Computed values

According to r2SCAN, Zr on Ga's site next to a vacancy of O in β-Ga2O3 (space group C2/m) (on the Ga site with 6 O neighbours at a mean 2.00 Å and the O site with 3 Ga neighbours at a mean 1.87 Å, net spin 1 μB at charge +2 and 0 μB at charge +1, in a metastable form at charge +2) (remark: one charge is never the lowest (negative U); the pair isn't bound at some charges; from an extrapolated curve; such barriers missed their lab check, and real ones can be far lower) has a Marcus electron-capture barrier, q = +2 of 0.24 eV.
At the HISS level, the V_O-C_Al associate in alpha-Al2O3 (space group R-3c) (total magnetic moment 1 μB for q = 0 and 2 μB for q = -1) (remark: it has rearranged away from the named sites; one charge is never the lowest (negative U); the same atoms are lower as another defect; other motions may carry the capture; the carrier changes its orbital on the way; one vibration describes it poorly; such barriers missed their lab check, and real ones can be far lower) shows a Marcus activation energy for hole capture by the defect in charge state -1 of 0.26 eV.